{"formula": "Ba12Zn11PdZr2S28", "sg": "Cm", "xc": "HSEsol", "magnetic moment [μB per atom]": 0.00}
{"formula": "BaPtRa", "sg": "#160", "xc": "r2SCAN+rVV10", "magnetic moment [μB per atom]": 0.00}
{"formula": "Al4SnO8", "sg": "P-1", "xc": "DFT (r2SCAN)", "magnetic moment [μB per atom]": 0.00}
{"formula": "BaO4Sm2", "sg": "#62", "xc": "hybrid DFT (HSE06)", "remark": "4f moments left out", "magnetic moment [μB per atom]": 0.00}
{"formula": "F4LaRb", "sg": "#166", "xc": "r2SCAN+U", "magnetic moment [μB per atom]": 0.00}
{"formula": "AsOsP", "sg": "#61", "xc": "DFT (r2SCAN)", "magnetic moment [μB per atom]": 0.00}
{"formula": "Ba4HfTi3O12", "sg": "I4mm", "xc": "r2SCAN+rVV10", "magnetic moment [μB per atom]": 0.00}
{"formula": "O24Ti9W2", "sg": "#4", "xc": "r2SCAN+U", "magnetic moment [μB per atom]": 0.00}
{"formula": "Zn3MoN4", "sg": "Pmn21", "xc": "r2SCANh", "magnetic moment [μB per atom]": 0.00}
{"formula": "Cs3Cu2Cl5", "sg": "Pnma", "xc": "r2SCAN+rVV10", "magnetic moment [μB per atom]": 0.00}
{"formula": "Pa2Sc6C7", "sg": "Fm-3m", "xc": "DFT (r2SCAN)", "remark": "the magnetic order is undecided", "magnetic moment [μB per atom]": 0.13}
{"formula": "Cu5O12PbPt2", "sg": "#201", "xc": "DFT (r2SCAN)", "magnetic moment [μB per atom]": 0.15}
{"formula": "BaHf6N9", "sg": "#162", "xc": "DFT (r2SCAN)", "magnetic moment [μB per atom]": 0.00}
{"formula": "Ag16Cu7Rh(PO4)8", "sg": "P1", "xc": "DFT (r2SCAN)", "remark": "the magnetic order is undecided", "magnetic moment [μB per atom]": 0.03}
{"formula": "Ba3Rh2O9", "sg": "R-3c", "xc": "DFT (r2SCAN)", "magnetic moment [μB per atom]": 0.00}
{"formula": "Be6Hg32RuSbSe40", "sg": "#3", "xc": "r2SCAN+rVV10", "magnetic moment [μB per atom]": 0.00}